Calculated properties

Fr2UBr6 (Fm-3m) by r2SCAN+U → number of electrons in occupied 6d states per U atom 2.3, number of electrons in occupied 5f states per U atom 2.8, occupied U 5f band center relative to the valence band maximum -0.73 eV, number of electrons in occupied 4p states per Br atom 5.4, occupied Br 4p band center relative to the valence band maximum -1.88 eV
C12H7Cl4NO2S (#2) by r2SCAN+rVV10 → number of electrons in occupied 2p states per N atom 3.9, occupied N 2p band center relative to the valence band maximum -5.59 eV, number of electrons in occupied 3p states per S atom 1.5, occupied S 3p band center relative to the valence band maximum -7.78 eV, number of electrons in occupied 3p states per Cl atom 5.1, occupied Cl 3p band center relative to the valence band maximum -3.05 eV
LaAgSn2Te4 (#10) by r2SCAN+rVV10 → number of electrons in occupied 4d states per Ag atom 9.9, occupied Ag 4d band center relative to the valence band maximum -4.03 eV, number of electrons in occupied 5d states per La atom 1.9, number of electrons in occupied 4f states per La atom 0.2, occupied La 4f band center relative to the valence band maximum -1.88 eV, number of electrons in occupied 5s states per Sn atom 1.9
Cu14AuAs (#38) by r2SCAN → number of electrons in occupied 4p states per As atom 3.9, occupied As 4p band centre relative to EF -5.02 eV
La5Pd5Ag2 (C2/m) by r2SCAN → number of electrons in occupied 5d states per La atom 2.1, occupied La 5d band centre relative to EF -2.18 eV, number of electrons in occupied 4f states per La atom 0.2, occupied La 4f band centre relative to EF -2.26 eV, number of electrons in occupied 4d states per Pd atom 9.3, occupied Pd 4d band centre relative to EF -3.22 eV
HfMn4In (#216) by r2SCAN → number of electrons in occupied 5p states per In atom 2.8, occupied In 5p band centre relative to EF -3.31 eV
Sr3CeNp2N6 (#12) by r2SCAN → number of electrons in occupied 5f states per Np atom 3.8, occupied Np 5f band center relative to the valence band maximum -0.86 eV, number of electrons in occupied 2p states per N atom 4.2, occupied N 2p band center relative to the valence band maximum -2.38 eV
Er6CoTe2 (Amm2) by r2SCAN+rVV10 → number of electrons in occupied 5p states per Te atom 4.3, occupied Te 5p band centre relative to EF -4.52 eV
MgV4Ru5 (#123) by r2SCAN → number of electrons in occupied 3d states per V atom 3.8, occupied V 3d band centre relative to EF -2.91 eV, number of electrons in occupied 4d states per Ru atom 7.4, occupied Ru 4d band centre relative to EF -3.35 eV
Ba2LuUO6 (#87) by r2SCAN+U → number of electrons in occupied 5p states per Ba atom 5.9, occupied Ba 5p band center relative to the valence band maximum -12.06 eV, number of electrons in occupied 5d states per Lu atom 1.2, occupied Lu 5d band center relative to the valence band maximum -3.44 eV, number of electrons in occupied 4f states per Lu atom 14, occupied Lu 4f band center relative to the valence band maximum -2.61 eV
Sc6IrGa5 (#65) by r2SCAN → number of electrons in occupied 3d states per Sc atom 1.9, occupied Sc 3d band centre relative to EF -2.33 eV, number of electrons in occupied 5d states per Ir atom 8.0, occupied Ir 5d band centre relative to EF -3.20 eV, number of electrons in occupied 4s states per Ga atom 1.2, occupied Ga 4s band centre relative to EF -6.95 eV
Zr3Fe2Cu2P4 (#164) by r2SCAN → number of electrons in occupied 3p states per P atom 3.9, occupied P 3p band centre relative to EF -5.01 eV